Calculated properties

1. Ga2S2Se (space group R-3m): HSE06+D3(BJ) (remark: doubtful) calculated smallest valence-to-conduction band gap at the same k-point 0.901 eV
2. ordered Ba0.5Sr0.5Te (space group P4/mmm): TASK calculated smallest valence-to-conduction band gap at the same k-point 3.042 eV
3. Rb2LiAgBr2Cl2 (space group Pmm2): DFT-HSE06 calculated smallest valence-to-conduction band gap at the same k-point 4.448 eV, median optical transition energy 10.19 eV
4. Pb4Sn2S3Se3 (space group Cm): DFT-HSE06 calculated smallest valence-to-conduction band gap at the same k-point 0.593 eV
5. chalcostibite copper antimony disulfide: DFT-r2SCAN calculated smallest valence-to-conduction band gap at the same k-point 1.013 eV; vs experiment: smallest direct gap = 1.6 eV (300 K, optical absorption)
6. SnGeSTe (space group Pm), -1.5% uniaxial strain along [010]: DFT-HSE06 calculated smallest valence-to-conduction band gap at the same k-point 1.134 eV, harmonic average of the effective mass of holes over crystal directions 0.266 m0
7. Ca3GeO5 (space group P-43m), -0.5% biaxial strain in the (001) plane: DFT-HSE06 calculated smallest valence-to-conduction band gap at the same k-point 4.163 eV, total energy per atom referenced to zero strain 0.252 meV atom⁻¹, mean in-plane stress σ∥ (positive = tensile) -0.457 GPa
8. ordered Bi2S0.5Te2.5 (space group Cm), +0.75% shear strain between [010] and [001]: GLLB-SC calculated smallest valence-to-conduction band gap at the same k-point 1.001 eV
9. niobium iron antimonide (NbFeSb) (space group P6_3mc): TM (remark: doubtful: the gap is so narrow that the bands may be crossed or inverted) calculated smallest valence-to-conduction band gap at the same k-point 0.379 eV
10. Lu6UO12 (space group R-3): r²SCANh calculated smallest valence-to-conduction band gap at the same k-point 2.967 eV
11. BeHg4Se3S2 (space group Imm2), at 1 GPa: DFT-HSE06 calculated smallest valence-to-conduction band gap at the same k-point 0.382 eV
12. In2AlP2As (space group P3m1), +0.8% biaxial strain in the (0001) plane: r²SCANh calculated smallest valence-to-conduction band gap at the same k-point 1.551 eV